| Compound | Symmetry | System | Theory | Remark | Result |
|---|---|---|---|---|---|
| Bi4O4Se3 | Amm2 | - | r²SCAN | - | ε$_{∞}$ (r2SCAN) 11.25 |
| Zr$_{5}$Al$_{2}$C$_{3}$ | R$\bar{3}$m, no. 166 | - | isotropic Eliashberg theory in r2SCAN | - | superconducting transition temperature from isotropic Eliashberg theory 0.0 K |
| Ba$_{2}$Zn$_{2}$Sb$_{2}$O (0001) | P6$_{3}$/mmc, no. 194 | - | r²SCAN | - | surface energy σ 0.52 J/m2 |
| Sc$_{3}$PdGa$_{3}$ | C2/m, no. 12 | - | r²SCAN | - | intermediate principal plasma energy normalized to the largest 0.63; solar-weighted absorptance of a planar surface 44 %; visible light transmittance of a film 200 nm thick 0.00 %; plasmonic quality factor −ε$_{1}$/ε$_{2}$ at 555 nm 0.19; spectral reflectance at 555 nm 50 %; reflectivity difference ΔR between polarisations at λ = 555 nm 15 points |
| YZr2N2 | Immm | (011) surface | r²SCAN | - | surface energy σ 1.92 J/m2 |
| BiScSe2 | R-3m | - | r2SCAN+rVV10, with independent particles | - | k (film, λ = 248 nm) 1.83; film refractive index at 248 nm 1.81 |
| Pd2Se | Pnma | - | r2SCAN+rVV10 | - | average volume per atom 16.4 Å³ per atom |
| MgCrO$_{4}$ (magnesium chromate) | Cmcm, no. 63 | - | Slack's formula on r2SCAN's elastic constants | - | lattice thermal conductivity estimated with the Slack equation at room temperature 9.5 W/m·K |
| RbSn$_{3}$As$_{3}$ | Pnma, no. 62 | - | r2SCAN+rVV10 | - | E$_{form}$ -0.33 eV per atom |
| NaBaSi | Cmcm, no. 63 | - | r2SCAN+rVV10 | - | magnetization M 0.00 μB/atom |
| Cu$_{2}$HgSnSe$_{2}$S$_{2}$ | C2, no. 5 | - | r²SCAN | - | mass density 6.05 g cm⁻³; decomposition energy (negative if stable) 20 meV atom⁻¹; cohesive energy E$_{c}$ 3.17 eV per atom |
| SrSbBr | P2$_{1}$/m, no. 11 | - | Boltzmann equation in r2SCAN+rVV10 | without scattering by electrons; metallic, and in good metals electrons carry most of the heat; the lattice part leaves out scattering by electrons, so may be too high | κ$_{lat}$ anisotropy (most conductive over least conductive direction) at room temperature in r2SCAN with a dispersion correction 1.81; κ$_{lat}$ along the lowest-conductivity axis (T = 300 K, r2SCAN+rVV10) 1.58 W/m·K; Tr(κ$_{L}$)/3 at room temperature from DFT (r2SCAN) and the Boltzmann transport equation 2.37 W/m·K |
| Ba5Bi3O | I4/mcm | - | HSE | the magnetic order is undecided | maximum local magnetic moment 0.21 μB; J$_{s}$ 0.00 T |
| Zr$_{3}$ZnO | Imma, no. 74 | - | r²SCAN | - | mass density 6.88 g cm⁻³; cohesive energy E$_{c}$ 5.50 eV per atom; Fermi-level density of states 0.867 per eV per atom |
| Ag$_{4}$HgGe$_{2}$S$_{7}$ | Cc, no. 9 | - | a learned potential, quasi-harmonic to first order, on a structure that the potential relaxed and DFT didn't | - | α$_{L}$ (directional avg., 300 K, ML potential) 8.9 10⁻⁶/K; linear thermal expansivity α averaged over 300–1000 K with a machine-learned force field 9.6 10⁻⁶/K; Grüneisen parameter γ at room temperature (MLIP) 0.81; α$_{V}$ K$_{T}$ (300 K, ML potential) 1.38 MPa/K |
| Nb$_{13}$Pd$_{3}$ (111) | Amm2, no. 38 | - | r²SCAN | - | surface energy σ 2.23 J/m2 |